First-principles data

DFT-r2SCAN run on MoCu5 (No. 123) finished: Mo 4d PDOS at EF (states/eV/Mo atom) = 1.04, Cu 3d PDOS at EF (states/eV/Cu atom) = 0.13
r2SCAN+rVV10 run on Pb2Te3 (No. 15) finished: K0 = 31 GPa
DFT-r2SCAN run on CaZn2Sn2 (P21/m) finished: mean imaginary part of the interband dielectric function from 800 to 2500 nm = 21
DFT-r2SCAN run on P2TeO7 (No. 2) finished: in-plane electron mass = 1.9 m_0, density of states effective mass for electrons = 1.7 m_0, effective density of states in the conduction band at 300 K = 5.6e+19 cm⁻³, energy separation between the two lowest conduction bands = 0.37 eV, effective mass of holes = 3.6 m_0, in-plane hole effective mass = 5.0 m_0